DFT results

With vdW-DF-cx, we obtain for a Ta_Ti center in L12 TiCo3 (1 of 8 replaced) a near-Fermi-level density of states (DOS, window half-width ≈ 0.4 eV) of 1.350 states/eV per atom, a spin polarization near EF of -32.60 %, a net μ_spin per cell of 14.59 μ_B and a largest on-site spin moment of 0.773 μ_B.
Calculations on a (100) film of Hf2Co2In (about 7 Å thick (on the ordered crystal's own axes), with Mn for the outermost Co) with DFT-HSE06 yield a calculated energy band gap of 0.00 eV.
With DFT (LDA), we obtain for a Cd_Mg center in MgRhZn in I4mm (1 of 9 replaced) a near-Fermi-level density of states (DOS, window half-width ≈ 0.4 eV) of 0.301 states/eV per atom.
With DFT-HSE06, we obtain for a Ce2Si7(110) slab in Cmmm (17.1 Å thick layer) (remark: doubtful: it includes the strain energy of another functional's geometry) an E_surf of 1.10 J m-2.
Calculations on a MgCdZnS3(100) slab in Imm2 (7.9 Å thick layer) with MS2 yield an electron affinity of 3.63 eV.
With DFT (LDA), we obtain for a neutral C vacancy in Mo2C in Pnnm (24-atom cell) (remark: doubtful: the average over energy may be far from the value at the Fermi level itself, and can even change the other way) a near-Fermi-level density of states (DOS, window half-width ≈ 0.4 eV) of 0.593 states/eV per atom.
With DFT-HSE06, we obtain for a neutral V_Zr center (site 3 of 3) in HfZr3Sb2As2 in P3m1 (32-site supercell, all Δμ = 0 relative to the elemental phases) (remark: doubtful: it includes the strain energy of another functional's geometry) a ΔEf of 3.07 eV.
Calculations on an Ag2HgGeS2Te2(110) slab in Fmm2 (9.0 Å thick layer) with DFT-HSE06 (remark: doubtful: the cells may differ in a second way, such as a distortion that only some of them made, so their differences needn't come from the stated change) yield a calculated Eg (direct) of 1.909 eV.
With DFT-PBEsol, we obtain for Sc substituting for Y (16-fold site) in Y3Ru3Ga8 in C2/m (1 in 6) a near-Fermi-level density of states (DOS, window half-width ≈ 0.4 eV) of 0.536 states/eV per atom.
With vdW-DF3-opt2, we obtain for a Hf2NiC(001) slab in Cmcm (8.4 Å thick layer) a near-Fermi-level density of states (DOS, window half-width ≈ 0.2 eV) of 0.732 states/eV per atom.
With DFT-PBEsol, we obtain for Pd3NiSi3Ge in Pm a formation enthalpy of -0.56 eV/atom.
With r2SCAN+D3(BJ)+SOC, we obtain for a Zr3NbGa2C2(11-20) slab in P3m1 (4.9 Å thick layer) a near-Fermi-level density of states (DOS, window half-width ≈ 0.2 eV) of 0.628 states/eV per atom.
Calculations on InMnF3 in P-1 with DFT (LDA) (remark: not the ground state) yield a largest on-site spin moment of 4.855 μ_B.
With DFT-HSE06, we obtain for YScTa2Ir4P4 in Pm a formation enthalpy of -0.95 eV/atom.
Calculations on MnS2O6F2 in P-3 with MACE-MPA-0+D3(BJ) (machine-learned potential) (remark: without LO-TO splitting) yield a highest phonon wavenumber at q = 0 (without LO–TO splitting) of 1162 1/cm.
Calculations on an In_Ga center in YCoGa in P31m (1 of 9 replaced) with DFT-HSE06 (remark: doubtful: the cells may differ in a second way, such as a distortion that only some of them made, so their differences needn't come from the stated change) yield a substitution energy of 0.18 eV.
Calculations on Sr4BiTe3 in Pm-3m with TM yield a near-Fermi-level density of states (DOS, window half-width ≈ 0.4 eV) of 0.533 states/eV per atom.
With DFT-r2SCAN, we obtain for VCo5Cu2 in I4/mmm (remark: doubtful) a total magnetic moment per atom of 0.81 μB per atom.
Calculations on Sn substituting for V in Ca3V2O8 in C2/m (1 in 8) with DFT-r2SCAN yield a net μ_spin per cell of 1 μ_B and a largest on-site spin moment of 0.768 μ_B.
With r2SCAN+rVV10, we obtain for the (100) surface of KNa2CrO4 in I-42m (5.7 Å film) an electron affinity of 3.21 eV.
Calculations on a Pb_Ga center (next to 1 N) in Ga7AlN5As3 in P3m1 (1 of 14 replaced) with DFT-PBEsol (remark: doubtful: the cell isn't fully relaxed) yield a substitution energy of 3.37 eV.
Calculations on an Au2GaSn2(010) slab in Cmc2_1 (6.5 Å thick layer) with DFT-HSE06 yield a near-Fermi-level density of states (DOS, window half-width ≈ 0.2 eV) of 0.206 states/eV per atom.
Calculations on a SrMgAu2Zn2(11-20) slab in P-3m1 (4.5 Å thick layer) with DFT-r2SCAN yield a near-Fermi-level density of states (DOS, window half-width ≈ 0.2 eV) of 0.495 states/eV per atom.
Calculations on a (100)-oriented film of ZrCoBC (with a thickness of about 10 Å, orientation given in the ordered crystal's own axes) with PBEsol+DMFT yield a calculated energy band gap of 0.00 eV.